First-principles data

Calculations on the reaction MoO2Cl2 → MoO2Cl* + Cl* at a full inhibitor layer of pyridine (bound by pyridine → C5H4N* + ½ H2; 4.5 per nm²) on bare TiN(100) surface (1.78 nm² surface unit cell, gas-phase pressure of 10 Pa) with transition-state theory on r²SCAN+rVV10 (remark: not checked against measurements; from a constrained structure, not a true saddle; the adsorbed precursor is ionized, so this holds only at about one per cell; the product can fall back, so it assumes a further step that takes 1 s; the top may be a constrained point on the way into the layer; with estimated vibrations) yield a log10(net TOF / s⁻¹) at 250 °C, without competing reactions of 3.6, a log10(net TOF / s⁻¹) at 400 °C, without competing reactions of -0.2 and a log10(net TOF / s⁻¹) at 550 °C, without competing reactions of -2.7.

With transition-state theory on optB88-vdW//r²SCAN+rVV10, we obtain for the reaction Mo(CO)6 → MoC6O6(NH2)* (in which the surface's Si-N bond parts, with what it took from the surface in brackets) at a full inhibitor layer of 2,2,6,6-tetramethyl-3,5-heptanedione (enol) (bound by Hthd + NH2* → C11H19O2* + NH3; 1.7 per nm²), less one molecule per cell, on amorphous Si3N4 with surface densities of 4.3 NH2 and 4.3 NH per nm² (1.16 nm² surface unit cell, gas-phase pressure of 10 Pa) (remark: not checked against measurements; its edge-sharing tetrahedra may be unusually reactive; one patch of a glass that a learned potential made; the product can fall back, so it assumes a further step that takes 1 s; the reference layer relaxed to a lower form; the slab has a lower form; with estimated vibrations) a log10(net TOF / s⁻¹) at 150 °C, without competing reactions of -9.8, a log10(net TOF / s⁻¹) at 250 °C, without competing reactions of -8.1 and a log10(net TOF / s⁻¹) at 350 °C, without competing reactions of -8.3.

With transition-state theory on rev-vdW-DF2//r²SCAN+rVV10, we obtain for the reaction C4H9S* + H* → BuSH at a full inhibitor layer of butanethiol (bound by BuSH + OH* → C4H9S* + H2O; 5.2 per nm²) on a-InGaZnO4 (6.9 OH/nm²) (lateral cell area: 1.16 nm²) (remark: r2SCAN+rVV10 missed its lab check on layers' densities and losses; one patch of a glass that a learned potential made; the loss may only thin the layer; the slab has a lower form) a log10(net TOF / s⁻¹) at 150 °C, without competing reactions of -1.7, a log10(net TOF / s⁻¹) at 250 °C, without competing reactions of 2.0, a log10(net TOF / s⁻¹) at 350 °C, without competing reactions of 4.4 and a log10(net TOF / s⁻¹) at 450 °C, without competing reactions of 5.8.

Calculations on the reaction Hf(OtBu)4 → Hf(OtBu)3* + OtBu* (Hf(OtBu)4 = tetrakis(tert-butoxo)hafnium) on a-Ta2O5 (4.7 OH/nm²) (1.27 nm² surface unit cell, gas-phase pressure of 10 Pa) with transition-state theory on r²SCAN+rVV10 (remark: this method missed its lab check on sticking probabilities; crowded by its periodic images; one patch of a glass that a learned potential made; the product can fall back, so it assumes a further step that takes 1 s; the slab has a lower form; with estimated vibrations) yield a log10(net TOF / s⁻¹) at 150 °C, without competing reactions of -5.1, a log10(net TOF / s⁻¹) at 250 °C, without competing reactions of -4.6, a log10(net TOF / s⁻¹) at 350 °C, without competing reactions of -4.4 and a log10(net TOF / s⁻¹) at 450 °C, without competing reactions of -6.0.